Simulation summary

[HSE] wurtzite gallium mononitride in P6_3mc, #186, interstitial hydrogen paired with a manganese-on-gallium substitution (H_i–Mn_Ga), charge 0, spin 5/2, about C3v symmetry, nucleus: Ga with 4 N at 1.93 to 1.95 Å, 3.85 Å from the atom with the most spin, mean of 3 alike: e²qQ/h for ⁶⁹Ga = 11.6 MHz, EFG asymmetry (Vxx − Vyy)/Vzz = 0.12, net spin within the atom's Voronoi cell = 0.000 electrons